Compound	Symmetry	Theory	Remark	Result
hexagonal GeHBr₃	P6₃, No. 173	r²SCAN+D3(BJ)	-	wavenumber of the lowest-lying optical phonon at the Brillouin zone centre (negative if imaginary) 31.48 cm-1
orthorhombic C₇Cl₉N	Fdd2, No. 43	r²SCAN+D3(BJ)	doubtful	directionally averaged hole effective mass (harmonic mean) 2.773 m₀
Pb5HgSeTe5	P3m1	PET-OMAD-S (machine-learned potential)	-	wavenumber of the lowest-lying optical phonon at the Brillouin zone centre (negative if imaginary) 19.33 cm-1
monoclinic Ba₂SnTe₅	Cm, No. 8	PET-MAD-S 1.6 (machine-learned potential)	-	wavenumber of the lowest-lying optical phonon at the Brillouin zone centre (negative if imaginary) 32.06 cm-1